| Compound | Space group | System | Functional | Remark | Result | experiment |
|---|---|---|---|---|---|---|
| monoclinic SnAlCsO4 | P21 | - | DFT-r2SCAN | - | magnetic moment per atom 0.00 μB per atom | - |
| ZnAl2O4 spinel | Fd-3m | - | DFT-r2SCAN | - | elastic shear modulus 110 GPa; Young's modulus E 280 GPa | shear modulus = 95.1 GPa (gahnite, Voigt-Reuss-Hill average, Brillouin scattering), Young's modulus = 242 GPa (spinel, ceramic, fully dense) |
| FeCo5Rh2 | Amm2 | - | DFT-r2SCAN | - | volume 11.8 Å^3/atom | - |
| triclinic In8BiAg8Te7S7At | P1 | - | HSEsol | - | volume 28.9 Å^3/atom | - |
| orthorhombic Hf2InS4 | Cmcm | - | DFT-r2SCAN | - | theoretical density 6.68 g/cm³; energy relative to the most stable decomposition products 155 meV/atom; E_coh per atom 5.24 eV atom⁻¹; Fermi-level density of states 0.31 per eV per atom | - |
| monoclinic SnBa3Si3Se | Cc | start: r²SCAN | G0W0@r2SCAN | - | minimum direct G0W0 band gap (r2SCAN starting point) 1.30 eV; difference between the direct and fundamental band gaps (G0W0 from r2SCAN) 0.00 eV | - |
| orthorhombic BeNi47Mn15B | Imm2 | - | DFT-PBEsol | - | magnetic moment per atom 1.03 μB per atom | - |
| Ruddlesden-Popper Ba2SnO4 | I4/mmm | - | DFT-r2SCAN | - | elastic shear modulus 56 GPa; Young's modulus E 143 GPa | - |
| DyGaO3 | P63cm | - | DFT-r2SCAN | 4f levels left out | computed energy gap 3.62 eV | - |
| rhombohedral Mo6BaO12 | R-3 | - | DFT-r2SCAN | - | enthalpy of formation -2.17 eV atom⁻¹ | - |
| CuGa2O2(PO4) | C2/c | - | DFT-HSE06 | - | computed energy gap 3.20 eV | - |
| tetragonal ScTe (scandium monotelluride) | P4/nmm | - | DFT-PBEsol | - | theoretical density 5.93 g/cm³; energy relative to the most stable decomposition products 43 meV/atom; Fermi-level density of states 0.63 per eV per atom | ScTe (hexagonal, P63/mmc): density = 5.65 g/cm³ (298 K) |
| cubic Cd2Cu3Ge | P4132 | - | DFT-r2SCAN | - | enthalpy of formation 0.01 eV atom⁻¹ | - |
| tetragonal Pd2LaBa | P4/mmm | - | DFT-r2SCAN | - | magnetic moment per atom 0.00 μB per atom | - |
| tetragonal Ir4Ni2Sr2KSi4As2 | I4/mmm | - | DFT-r2SCAN | - | volume 18.8 Å^3/atom | - |
| monoclinic Hg3Se2S | Cc | - | r2SCAN+rVV10 | - | degree of elongation of the equilibrium particle shape 1.01; equilibrium morphology flatness 1.05; percentage area of the main crystallographic form in the equilibrium habit 30 %; surface energy weighted by Wulff facet area fractions 0.33 J/m²; E_f of a 5 nm nanoparticle -0.143 eV atom⁻¹; particle sphericity from the Wulff construction 0.92 | - |
| rhombohedral HfLi6Cs2Te6 | R-3 | - | r2SCAN+rVV10 | - | theoretical density 4.09 g/cm³; energy relative to the most stable decomposition products 118 meV/atom; E_coh per atom 3.29 eV atom⁻¹ | - |
| triclinic Lu2Ca4O7 | P-1 | (12-1) face | the study of adsorption in HSE06+D4 (starting from r2SCAN's structures) | - | F* adsorption energy ΔE_ads (hybrid DFT, HSE06+D4) 0.65 eV | - |
| Zr36Au17C17PS | Cm | - | DFT-r2SCAN | - | bulk elastic modulus 154 GPa | - |
| hexagonal NiZnBa2O5 | P-6m2 | - | r2SCAN+U | - | theoretical density 5.82 g/cm³; energy relative to the most stable decomposition products 96 meV/atom | - |
| tetragonal Sr8Sb5Br | I-4 | - | DFT-HSE06 | - | computed smallest direct gap 1.57 eV | - |
| orthorhombic Nb2BaO5 | Cmmm | - | DFT-r2SCAN | - | bulk elastic modulus 200 GPa | - |
| orthorhombic K3VO4 (potassium orthovanadate) | Pnma | - | DFT-HSE06 | - | computed energy gap 5.66 eV | - |
| tetragonal Zn2Mg2TeS3 | P-4m2 | - | DFT-r2SCAN | - | bulk elastic modulus 60 GPa | - |